Relaxed structures from a DFT study of Ni(dmap) adsorbed on Ni/Si-terminated NiSi(111) precovered with 13.0 Si per nm²

They can include metastable forms and reference structures, such as a clean host or a free molecule. Learned potentials proposed many of the starting structures, and made any amorphous part.

A slab (C5H12NNi57OSi84), relaxed in rev-vdW-DF2 with the first 68 atoms held:
160
Lattice="12.7812 0 0 -2.3901 12.0786 0 0 0 30" pbc="T T F"
Si 12.391 1.375 6
Si 5.402 4.395 6
Si 11.195 7.415 6
Si 4.207 10.434 6
Ni 7.761 0.351 6.214
Ni 0.773 3.371 6.214
Ni 6.566 6.391 6.214
Ni -0.422 9.41 6.214
Si 2.795 2.331 6.349
Si 8.588 5.351 6.349
Si 1.6 8.37 6.349
Si 7.393 11.39 6.349
Si 8.068 2.721 6.425
Si 1.08 5.741 6.425
Si 6.873 8.76 6.425
Si -0.115 11.78 6.425
Ni 10.09 1.681 6.56
Ni 3.102 4.701 6.56
Ni 8.895 7.721 6.56
Ni 1.907 10.74 6.56
Si 5.46 0.657 6.774
Si 11.253 3.677 6.774
Si 4.265 6.697 6.774
Si 10.058 9.716 6.774
Ni 4.741 2.824 7.511
Ni 10.534 5.844 7.511
Ni 3.546 8.863 7.511
Ni 9.339 11.883 7.511
Ni 1.213 1.257 7.78
Ni 7.007 4.277 7.78
Ni 0.018 7.296 7.78
Ni 5.811 10.316 7.78
Si 7.483 0.404 8.517
Si 0.494 3.424 8.517
Si 6.288 6.443 8.517
Si -0.701 9.463 8.517
Ni 8.646 2.4 8.731
Ni 1.658 5.42 8.731
Ni 7.451 8.439 8.731
Ni 0.463 11.459 8.731
Si 10.668 1.36 8.866
Si 3.16 1.75 8.942
Si 3.68 4.379 8.866
Si 8.953 4.77 8.942
Si 9.473 7.399 8.866
Si 1.965 7.789 8.942
Si 2.485 10.419 8.866
Si 7.758 10.809 8.942
Ni 5.182 0.71 9.077
Ni 10.975 3.73 9.077
Ni 3.987 6.749 9.077
Ni 9.78 9.769 9.077
Si 6.345 2.706 9.291
Si -0.643 5.725 9.291
Si 5.15 8.745 9.291
Si -1.838 11.765 9.291
Ni -0.167 1.853 10.028
Ni 5.627 4.873 10.028
Ni -1.362 7.892 10.028
Ni 4.432 10.912 10.028
Ni 9.087 0.286 10.296
Ni 2.099 3.305 10.296
Ni 7.892 6.325 10.296
Ni 0.903 9.345 10.296
Si 8.368 2.453 11.033
Si 1.38 5.472 11.033
Si 7.173 8.492 11.033
Si 0.185 11.512 11.033
Ni 8.329 10.5 11.238
Si 5.745 0.407 11.349
Ni 3.724 1.472 11.278
Ni 9.525 4.477 11.268
Ni 2.517 7.5 11.275
Si 11.539 3.394 11.368
Si 4.519 6.415 11.363
Si 9.843 6.822 11.441
Si 10.333 9.446 11.376
Si 11.048 0.75 11.502
Si 4.047 3.798 11.501
Si 2.861 9.832 11.47
Ni -0.948 5.749 11.613
Ni 4.862 8.779 11.641
Ni -2.114 11.814 11.646
Ni 6.064 2.753 11.672
Si 7.244 4.734 11.746
Si 6.032 10.772 11.739
Si 1.448 1.742 11.799
Si 0.238 7.758 11.8
Ni 7.713 0.857 12.537
Ni 6.465 6.894 12.508
Ni -0.51 9.918 12.522
Ni 0.696 3.927 12.559
Ni 1.766 11.401 12.741
Ni 9.965 2.287 12.794
Ni 2.963 5.344 12.813
Ni 8.736 8.325 12.76
Si 7.919 10.473 13.527
Si 9.156 4.298 13.622
Si 3.365 1.308 13.683
Si 2.193 7.372 13.656
Ni 10.255 6.379 13.794
Si 3.67 11.83 13.84
Si 11.861 2.825 13.897
Si 4.874 5.801 13.917
Ni 3.408 9.415 13.906
Ni 11.546 0.411 14.011
Ni 4.524 3.375 13.951
Ni 6.827 4.595 13.969
Si -0.366 5.426 14.002
Si 5.641 8.423 14.044
Si 10.65 8.801 13.954
Ni 5.681 10.75 13.998
Si -1.468 11.419 14.013
Ni 1.083 1.714 14.05
Si 6.764 2.268 14.08
Ni -0.118 7.758 14.09
Si 7.972 6.699 14.219
Si 1.077 9.886 14.262
Si 9.218 0.772 14.372
Si 2.151 3.882 14.39
Si 9.466 10.418 15.368
Si 7.934 4.011 15.934
Si 3.131 8.217 15.9
Si 12.354 1.509 16.022
Si 4.211 2.22 15.951
Si 11.88 4.005 16.031
Si 5.481 4.344 16.05
Si 9.921 5.437 15.95
Si 1.049 7.051 16.001
Si 6.578 10.124 15.999
Si 4.18 10.416 16.035
Si -0.174 10.786 16.044
Si 6.046 0.721 16.059
Si 2.055 1.119 16.059
Si 4.941 6.686 16.163
Si 7.078 7.699 16.157
Si 8.209 1.678 16.349
Si -0.847 8.477 16.281
Si 1.332 4.733 16.537
Ni 8.386 9.295 16.984
Si 9.867 7.576 17.152
H 9.197 11.832 18.429
H 7.437 11.627 18.603
O 9.991 7.197 18.782
H 10.667 9.986 18.847
N 8.578 9.879 18.981
C 8.411 11.352 19.029
H 6.535 9.581 19.395
H -0.415 8.303 19.495
C 9.922 9.574 19.548
H 7.565 8.157 19.695
C 7.507 9.249 19.784
C 10.234 8.105 19.857
H 8.476 11.713 20.074
C -1.092 7.981 20.302
H -0.869 6.934 20.541
H 10.03 10.12 20.508
H 9.582 7.771 20.684
H 7.591 9.542 20.849
H -0.895 8.596 21.193

A slab (C5H12NNi57OSi84), relaxed in rev-vdW-DF2 with the first 68 atoms held:
160
Lattice="12.7812 0 0 -2.3901 12.0786 0 0 0 30" pbc="T T F"
Si 12.391 1.375 6
Si 5.402 4.395 6
Si 11.195 7.415 6
Si 4.207 10.434 6
Ni 7.761 0.351 6.214
Ni 0.773 3.371 6.214
Ni 6.566 6.391 6.214
Ni -0.422 9.41 6.214
Si 2.795 2.331 6.349
Si 8.588 5.351 6.349
Si 1.6 8.37 6.349
Si 7.393 11.39 6.349
Si 8.068 2.721 6.425
Si 1.08 5.741 6.425
Si 6.873 8.76 6.425
Si -0.115 11.78 6.425
Ni 10.09 1.681 6.56
Ni 3.102 4.701 6.56
Ni 8.895 7.721 6.56
Ni 1.907 10.74 6.56
Si 5.46 0.657 6.774
Si 11.253 3.677 6.774
Si 4.265 6.697 6.774
Si 10.058 9.716 6.774
Ni 4.741 2.824 7.511
Ni 10.534 5.844 7.511
Ni 3.546 8.863 7.511
Ni 9.339 11.883 7.511
Ni 1.213 1.257 7.78
Ni 7.007 4.277 7.78
Ni 0.018 7.296 7.78
Ni 5.811 10.316 7.78
Si 7.483 0.404 8.517
Si 0.494 3.424 8.517
Si 6.288 6.443 8.517
Si -0.701 9.463 8.517
Ni 8.646 2.4 8.731
Ni 1.658 5.42 8.731
Ni 7.451 8.439 8.731
Ni 0.463 11.459 8.731
Si 10.668 1.36 8.866
Si 3.16 1.75 8.942
Si 3.68 4.379 8.866
Si 8.953 4.77 8.942
Si 9.473 7.399 8.866
Si 1.965 7.789 8.942
Si 2.485 10.419 8.866
Si 7.758 10.809 8.942
Ni 5.182 0.71 9.077
Ni 10.975 3.73 9.077
Ni 3.987 6.749 9.077
Ni 9.78 9.769 9.077
Si 6.345 2.706 9.291
Si -0.643 5.725 9.291
Si 5.15 8.745 9.291
Si -1.838 11.765 9.291
Ni -0.167 1.853 10.028
Ni 5.627 4.873 10.028
Ni -1.362 7.892 10.028
Ni 4.432 10.912 10.028
Ni 9.087 0.286 10.296
Ni 2.099 3.305 10.296
Ni 7.892 6.325 10.296
Ni 0.903 9.345 10.296
Si 8.368 2.453 11.033
Si 1.38 5.472 11.033
Si 7.173 8.492 11.033
Si 0.185 11.512 11.033
Ni 8.33 10.5 11.237
Si 5.745 0.407 11.348
Ni 3.724 1.472 11.278
Ni 9.525 4.478 11.271
Ni 2.517 7.5 11.275
Si 11.539 3.395 11.367
Si 4.52 6.416 11.363
Si 9.842 6.823 11.44
Si 10.333 9.445 11.377
Si 11.048 0.75 11.503
Si 4.046 3.798 11.5
Si 2.861 9.833 11.469
Ni -0.948 5.75 11.613
Ni 4.862 8.781 11.643
Ni -2.114 11.813 11.647
Ni 6.063 2.753 11.67
Si 7.244 4.734 11.747
Si 6.033 10.772 11.734
Si 1.448 1.741 11.799
Si 0.238 7.76 11.801
Ni 7.713 0.858 12.536
Ni 6.466 6.894 12.511
Ni -0.513 9.919 12.526
Ni 0.697 3.926 12.558
Ni 1.766 11.402 12.741
Ni 9.967 2.29 12.794
Ni 2.962 5.345 12.812
Ni 8.737 8.325 12.761
Si 7.92 10.481 13.523
Si 9.159 4.299 13.63
Si 3.365 1.308 13.683
Si 2.193 7.372 13.656
Ni 10.257 6.382 13.789
Si 3.67 11.832 13.84
Si 11.863 2.824 13.896
Ni 4.524 3.375 13.948
Si 4.876 5.797 13.915
Ni 3.407 9.416 13.905
Ni 11.547 0.409 14.016
Ni 6.829 4.593 13.972
Si -0.366 5.426 14
Si 5.628 8.416 14.041
Si 10.652 8.796 13.958
Ni 5.677 10.75 13.986
Si -1.473 11.417 14.02
Ni 1.085 1.712 14.051
Si 6.766 2.27 14.075
Ni -0.117 7.755 14.091
Si 7.973 6.7 14.221
Si 1.079 9.885 14.26
Si 9.217 0.776 14.371
Si 2.152 3.882 14.389
Si 9.454 10.399 15.371
Si 4.214 2.221 15.949
Si 7.943 4.005 15.934
Si 9.924 5.446 15.945
Si 3.131 8.222 15.9
Si 12.355 1.516 16.022
Si 11.883 4.009 16.029
Si 5.486 4.344 16.049
Si 1.054 7.048 16.002
Si 6.583 10.096 15.959
Si 4.186 10.42 16.033
Si -0.169 10.788 16.043
Si 6.056 0.728 16.058
Si 2.058 1.12 16.06
Si 4.939 6.686 16.16
Si 7.085 7.685 16.171
Si -0.831 8.48 16.289
Si 8.225 1.672 16.363
Si 1.337 4.729 16.537
Ni 8.369 9.295 17.005
Si 9.889 7.61 17.16
H 8 11.96 18.361
H 9.717 11.529 18.575
O 10.12 7.25 18.787
H 6.285 10.432 18.905
N 8.346 9.966 18.989
C 8.708 11.404 18.989
H 6.643 8.792 19.496
C 6.969 9.839 19.525
H 8.227 7.385 19.62
H 10.312 9.583 19.647
C 9.26 7.727 19.826
C 9.29 9.258 19.899
H 8.68 11.809 20.02
H 6.93 10.206 20.569
H 9.075 9.587 20.935
H 9.789 6.018 21.029
C 9.744 7.11 21.13
H 10.754 7.474 21.372
H 9.067 7.364 21.958

A slab (C5H12NNi57OSi84), relaxed in rev-vdW-DF2 with the first 68 atoms held:
160
Lattice="12.7812 0 0 -2.3901 12.0786 0 0 0 30" pbc="T T F"
Si 12.391 1.375 6
Si 5.402 4.395 6
Si 11.195 7.415 6
Si 4.207 10.434 6
Ni 7.761 0.351 6.214
Ni 0.773 3.371 6.214
Ni 6.566 6.391 6.214
Ni -0.422 9.41 6.214
Si 2.795 2.331 6.349
Si 8.588 5.351 6.349
Si 1.6 8.37 6.349
Si 7.393 11.39 6.349
Si 8.068 2.721 6.425
Si 1.08 5.741 6.425
Si 6.873 8.76 6.425
Si -0.115 11.78 6.425
Ni 10.09 1.681 6.56
Ni 3.102 4.701 6.56
Ni 8.895 7.721 6.56
Ni 1.907 10.74 6.56
Si 5.46 0.657 6.774
Si 11.253 3.677 6.774
Si 4.265 6.697 6.774
Si 10.058 9.716 6.774
Ni 4.741 2.824 7.511
Ni 10.534 5.844 7.511
Ni 3.546 8.863 7.511
Ni 9.339 11.883 7.511
Ni 1.213 1.257 7.78
Ni 7.007 4.277 7.78
Ni 0.018 7.296 7.78
Ni 5.811 10.316 7.78
Si 7.483 0.404 8.517
Si 0.494 3.424 8.517
Si 6.288 6.443 8.517
Si -0.701 9.463 8.517
Ni 8.646 2.4 8.731
Ni 1.658 5.42 8.731
Ni 7.451 8.439 8.731
Ni 0.463 11.459 8.731
Si 10.668 1.36 8.866
Si 3.16 1.75 8.942
Si 3.68 4.379 8.866
Si 8.953 4.77 8.942
Si 9.473 7.399 8.866
Si 1.965 7.789 8.942
Si 2.485 10.419 8.866
Si 7.758 10.809 8.942
Ni 5.182 0.71 9.077
Ni 10.975 3.73 9.077
Ni 3.987 6.749 9.077
Ni 9.78 9.769 9.077
Si 6.345 2.706 9.291
Si -0.643 5.725 9.291
Si 5.15 8.745 9.291
Si -1.838 11.765 9.291
Ni -0.167 1.853 10.028
Ni 5.627 4.873 10.028
Ni -1.362 7.892 10.028
Ni 4.432 10.912 10.028
Ni 9.087 0.286 10.296
Ni 2.099 3.305 10.296
Ni 7.892 6.325 10.296
Ni 0.903 9.345 10.296
Si 8.368 2.453 11.033
Si 1.38 5.472 11.033
Si 7.173 8.492 11.033
Si 0.185 11.512 11.033
Ni 8.33 10.5 11.238
Si 5.745 0.407 11.348
Ni 3.723 1.473 11.278
Ni 9.524 4.477 11.269
Ni 2.516 7.5 11.276
Si 11.54 3.394 11.367
Si 4.519 6.416 11.363
Si 9.842 6.823 11.439
Si 10.333 9.445 11.377
Si 11.048 0.75 11.502
Si 4.046 3.798 11.501
Si 2.861 9.833 11.47
Ni -0.948 5.749 11.611
Ni 4.862 8.78 11.643
Ni -2.114 11.814 11.646
Ni 6.063 2.753 11.671
Si 7.243 4.734 11.746
Si 6.032 10.772 11.736
Si 1.448 1.741 11.799
Si 0.237 7.759 11.803
Ni 7.713 0.858 12.536
Ni 6.466 6.895 12.51
Ni -0.512 9.919 12.525
Ni 0.696 3.928 12.559
Ni 1.766 11.402 12.741
Ni 9.967 2.289 12.793
Ni 2.962 5.345 12.812
Ni 8.737 8.324 12.761
Si 7.92 10.481 13.523
Si 9.155 4.298 13.622
Si 3.364 1.308 13.683
Si 2.193 7.371 13.659
Ni 10.254 6.378 13.789
Si 3.67 11.83 13.841
Si 11.862 2.827 13.896
Ni 4.524 3.375 13.949
Si 4.875 5.797 13.915
Ni 3.409 9.415 13.906
Ni 11.546 0.412 14.014
Ni 6.828 4.591 13.97
Si -0.367 5.429 13.999
Si 5.633 8.415 14.045
Si 10.651 8.797 13.958
Ni 5.679 10.748 13.989
Si -1.474 11.419 14.016
Ni 1.084 1.714 14.051
Si 6.762 2.266 14.078
Ni -0.116 7.759 14.095
Si 7.971 6.699 14.221
Si 1.081 9.886 14.261
Si 9.216 0.776 14.37
Si 2.151 3.883 14.391
Si 9.453 10.402 15.368
Si 7.936 4.002 15.934
Si 9.921 5.432 15.944
Si 3.133 8.223 15.901
Si 12.353 1.516 16.022
Si 4.214 2.219 15.95
Si 11.885 4.01 16.03
Si 5.483 4.344 16.05
Si 1.051 7.055 16.006
Si 6.597 10.1 15.963
Si 4.195 10.419 16.033
Si -0.172 10.79 16.038
Si 6.055 0.725 16.06
Si 2.055 1.122 16.061
Si 4.941 6.687 16.159
Si 7.087 7.687 16.174
Si -0.841 8.485 16.296
Si 8.223 1.671 16.361
Si 1.337 4.735 16.539
Ni 8.386 9.286 17.008
Si 9.873 7.567 17.146
H 9.032 11.887 18.41
H 6.812 11.235 18.737
O 10.057 7.159 18.767
H 10.398 10.811 18.765
N 8.468 9.938 19.003
C 9.389 11.097 19.084
H 6.395 9.587 19.29
H 10.968 8.9 19.441
C 7.115 10.409 19.394
C 10.191 8.177 19.764
H 8.069 8.14 20.021
C 8.864 8.902 19.999
H 9.425 11.488 20.12
H 7.121 10.762 20.444
H -1.21 6.924 20.844
C 10.656 7.497 21.044
H 8.899 9.391 20.994
H 9.886 6.799 21.405
H 10.864 8.236 21.831

A slab (C5H12NNi57OSi84), relaxed in rev-vdW-DF2 with the first 68 atoms held:
160
Lattice="12.7812 0 0 -2.3901 12.0786 0 0 0 30" pbc="T T F"
Si 12.391 1.375 6
Si 5.402 4.395 6
Si 11.195 7.415 6
Si 4.207 10.434 6
Ni 7.761 0.351 6.214
Ni 0.773 3.371 6.214
Ni 6.566 6.391 6.214
Ni -0.422 9.41 6.214
Si 2.795 2.331 6.349
Si 8.588 5.351 6.349
Si 1.6 8.37 6.349
Si 7.393 11.39 6.349
Si 8.068 2.721 6.425
Si 1.08 5.741 6.425
Si 6.873 8.76 6.425
Si -0.115 11.78 6.425
Ni 10.09 1.681 6.56
Ni 3.102 4.701 6.56
Ni 8.895 7.721 6.56
Ni 1.907 10.74 6.56
Si 5.46 0.657 6.774
Si 11.253 3.677 6.774
Si 4.265 6.697 6.774
Si 10.058 9.716 6.774
Ni 4.741 2.824 7.511
Ni 10.534 5.844 7.511
Ni 3.546 8.863 7.511
Ni 9.339 11.883 7.511
Ni 1.213 1.257 7.78
Ni 7.007 4.277 7.78
Ni 0.018 7.296 7.78
Ni 5.811 10.316 7.78
Si 7.483 0.404 8.517
Si 0.494 3.424 8.517
Si 6.288 6.443 8.517
Si -0.701 9.463 8.517
Ni 8.646 2.4 8.731
Ni 1.658 5.42 8.731
Ni 7.451 8.439 8.731
Ni 0.463 11.459 8.731
Si 10.668 1.36 8.866
Si 3.16 1.75 8.942
Si 3.68 4.379 8.866
Si 8.953 4.77 8.942
Si 9.473 7.399 8.866
Si 1.965 7.789 8.942
Si 2.485 10.419 8.866
Si 7.758 10.809 8.942
Ni 5.182 0.71 9.077
Ni 10.975 3.73 9.077
Ni 3.987 6.749 9.077
Ni 9.78 9.769 9.077
Si 6.345 2.706 9.291
Si -0.643 5.725 9.291
Si 5.15 8.745 9.291
Si -1.838 11.765 9.291
Ni -0.167 1.853 10.028
Ni 5.627 4.873 10.028
Ni -1.362 7.892 10.028
Ni 4.432 10.912 10.028
Ni 9.087 0.286 10.296
Ni 2.099 3.305 10.296
Ni 7.892 6.325 10.296
Ni 0.903 9.345 10.296
Si 8.368 2.453 11.033
Si 1.38 5.472 11.033
Si 7.173 8.492 11.033
Si 0.185 11.512 11.033
Ni 8.324 10.509 11.23
Ni 3.716 1.466 11.278
Ni 9.517 4.457 11.262
Ni 2.504 7.504 11.284
Si 5.755 0.403 11.362
Si 11.544 3.395 11.366
Si 4.51 6.42 11.353
Si 10.335 9.44 11.363
Si 11.04 0.769 11.509
Si 4.028 3.809 11.493
Si 9.86 6.783 11.462
Si 2.846 9.848 11.481
Ni 6.038 2.748 11.626
Ni -0.947 5.74 11.607
Ni 4.846 8.783 11.625
Ni -2.12 11.809 11.616
Si 1.435 1.75 11.808
Si 7.251 4.726 11.781
Si 0.229 7.765 11.84
Si 6.024 10.78 11.755
Ni 6.459 6.89 12.479
Ni -0.52 9.931 12.532
Ni 7.718 0.87 12.566
Ni 0.692 3.951 12.575
Ni 8.742 8.312 12.677
Ni 9.971 2.325 12.815
Ni 2.95 5.367 12.81
Ni 1.783 11.434 12.767
Si 7.941 10.39 13.525
Si 3.375 1.351 13.694
Si 9.183 4.359 13.674
Si 2.206 7.408 13.687
Si 6.644 2.387 13.907
Si 11.871 2.867 13.895
Ni 4.505 3.45 13.934
Si 4.867 5.83 13.9
Ni 3.393 9.461 13.903
Si -1.438 11.504 13.948
Si 3.7 11.838 13.903
Ni 11.555 0.447 13.952
Ni 6.857 4.68 14.041
Si -0.345 5.494 14.008
Ni 10.243 6.505 13.995
Si 5.567 8.408 13.971
Si 10.599 8.838 13.973
Ni 5.705 10.721 14.031
Ni 1.095 1.754 14.074
Si 7.914 6.842 14.238
Ni -0.112 7.837 14.158
Si 1.072 9.926 14.293
Si 9.264 0.75 14.386
Si 2.135 3.939 14.42
Si 9.505 10.543 15.339
Si 4.243 2.288 15.939
Si 3.178 8.321 15.926
Si 12.406 1.569 16.044
Si 7.903 4.048 16.004
Si 9.979 5.233 15.988
Si 1.113 7.117 16.049
Si 6.953 10.253 15.97
Si -0.229 10.877 16.023
Si 6.07 0.758 16.094
Si 2.077 1.222 16.12
Si -0.784 3.992 16.073
Si 5.463 4.478 16.076
Si 5.059 6.881 16.082
Si 4.374 10.475 16.066
Si 8.207 1.735 16.243
Si 9.792 7.607 16.276
Si 7.27 7.893 16.281
Si -0.74 8.55 16.431
Si 1.404 4.797 16.593
Ni 8.438 12.042 16.583
O 9.3 1.253 17.468
H 10.144 10.157 18.535
H 8.425 9.682 18.604
N 8.791 11.763 18.735
H 0.403 0.337 18.819
C 9.262 1.284 18.905
C 9.178 10.368 19.014
H 11.989 1.625 19.065
H 7.415 2.408 19.098
H 6.795 11.229 19.071
H 7.206 0.634 19.152
H 9.895 2.134 19.226
C 12.22 0.576 19.287
C 7.481 12.041 19.364
C 7.858 1.467 19.456
H 9.273 10.195 20.105
H 12.304 0.442 20.384
H 7.577 12.034 20.47
H 7.889 1.505 20.555
